{"formula": "H3Si-SiH2CH3 bond activation by insertion of CHF", "xc": "CCSD(T) (Psi4, basis: cc-pV(T+d)Z)", "product energy relative to separated reactants [kJ mol⁻¹]": -338.79}